Computed values

compound  system  method  remark  result
unsupported 10-cation-layer (101) slab cleaved from ferroelectric o-ZrO₂ (Pca21)  polar axis [001], no adsorbates, faces labeled by the initial (as-cut) polarization direction  r2SCAN+rVV10  not checked against measurements; the film left that phase as it relaxed, and what it became depends on the search  effective coordination number in cation layer 1 (counted from the polarization's positive face) 5.2; effective coordination number in cation layer 2 (counted from the polarization's positive face) 6.6; effective coordination number in cation layer 3 (counted from the polarization's positive face) 6.8; effective coordination number in cation layer 4 (counted from the polarization's positive face) 6.8; effective coordination number in cation layer 5 (counted from the polarization's positive face) 6.8; effective coordination number in cation layer 6 (counted from the polarization's positive face) 6.8
unsupported 6-cation-layer (001) slab cleaved from ferroelectric o-Hf₀.₅Zr₀.₅O₂ (Pca21)  polar axis along c, alternating Hf/Zr layers, substitution of 2 F for one O, 1 per face per 26 Å² cell, face polarity labels taken from the as-cut slab  r2SCAN+rVV10  not checked against measurements; the film left that phase as it relaxed, and what it became depends on the search  effective coordination number in cation layer 1 (counted from the polarization's positive face) 6.1; effective coordination number in cation layer 2 (counted from the polarization's positive face) 6.7; effective coordination number in cation layer 3 (counted from the polarization's positive face) 6.7; effective coordination number in cation layer 4 (counted from the polarization's positive face) 6.7; effective coordination number in cation layer 5 (counted from the polarization's positive face) 6.6; effective coordination number in cation layer 6 (counted from the polarization's positive face) 6.1
m-HfO₂ (111) slab in vacuum (P21/c, 5 cation layers)  2 N substituted for 3 O, 1× per 49 Å² surface cell on each side  r2SCAN+rVV10  not checked against measurements  effective coordination number in cation layer 1 (counted from the surface, mean of both faces) 5.3; effective coordination number in cation layer 2 (counted from the surface, mean of both faces) 6.6; effective coordination number in cation layer 3 (counted from the surface, mean of both faces) 6.7